Calculated properties

Within PET-MAD-S 1.6 (machine-learned potential), Y2Hg2In in P4/mbm (-4.5% biaxial strain in the (100) plane, other dimensions held) is found to have a strain energy of 50.07 meV/atom and an average in-plane stress (tensile positive) of -7.616 GPa. MgCdSSe in #160 (-0.75% [0001] uniaxial strain) was studied in PBEsol, where its strain energy equals 0.277 meV/atom and its uniaxial stress (tension positive) equals -0.465 GPa. VCo3 in #194 (ε_biax = -1.5% in the (0001) plane) was studied in MEAM (force field), where its strain energy equals 4.932 meV/atom and its average in-plane stress (tensile positive) equals -4.880 GPa. YbMn2Ge2 in #139 (ε_biax = -0.8% in the (001) plane) was studied in PET-OMat-S (machine-learned potential) (remark: not the ground state), where its strain energy equals 1.366 meV/atom and its average in-plane stress (tensile positive) equals -1.692 GPa. Within r²SCAN, WTiIr2O8 in Cmm2 (-1% biaxial strain in the (100) plane) is found to have a strain energy of 4.292 meV/atom and an average in-plane stress (tensile positive) of -6.043 GPa. Within PBEsol, In4Al3Sb7 in #160 (+3% biaxial strain in (0001), no Poisson relaxation) is found to have a strain energy of 19.02 meV/atom and an average in-plane stress (tensile positive) of 2.940 GPa. Within PET-OMat-S (machine-learned potential), B2 CoFe in #221 (ε_biax = +3% in the (110) plane) is found to have a strain energy of 20.43 meV/atom and an average in-plane stress (tensile positive) of 9.057 GPa. HZO (HfZrO4) in #115 (ε_biax = +1.2% in the (001) plane) was studied in PBEsol, where its strain energy equals 5.394 meV/atom and its average in-plane stress (tensile positive) equals 6.839 GPa. VCo in Pm-3m (+1.5% uniaxial strain along [111]) was studied in PET-OMat-S (machine-learned potential), where its strain energy equals 1.870 meV/atom and its uniaxial stress (tension positive) equals 3.294 GPa. SrPd5Ge2 in #71 (ε_biax = +1.2% in the (001) plane) was studied in PET-OMat-S (machine-learned potential), where its strain energy equals 2.511 meV/atom and its average in-plane stress (tensile positive) equals 1.821 GPa. BiSbO2Se in #65 (-2.25% biaxial strain in (001), no Poisson relaxation) was studied in PBEsol, where its strain energy equals 12.89 meV/atom and its average in-plane stress (tensile positive) equals -5.456 GPa. Within r²SCAN, Mg2Fe2Ge2N in C2/m (+1.5% biaxial strain in the (010) plane, other dimensions held) (remark: doubtful) is found to have a strain energy of 4.730 meV/atom. Within r2SCAN+D3(BJ), PtSSe in #156 (-1% [11-20] uniaxial strain) is found to have a strain energy of 0.897 meV/atom and a uniaxial stress (tension positive) of -1.440 GPa. Within EAM (force field), FeCoNi2 in #139 (ε_biax = +2.4% in the (001) plane) is found to have a strain energy of 3.946 meV/atom and an average in-plane stress (tensile positive) of 1.959 GPa. Hf3TiPt6 in #38 (ε_biax = -0.5% in the (001) plane) was studied in PET-OMat-S (machine-learned potential), where its strain energy equals 0.900 meV/atom and its average in-plane stress (tensile positive) equals -1.666 GPa. Within PET-OMat-S (machine-learned potential), Ba5V5O14 in #164 (+1.5% biaxial strain in (0001), no Poisson relaxation) is found to have a strain energy of 4.487 meV/atom and an average in-plane stress (tensile positive) of 3.047 GPa.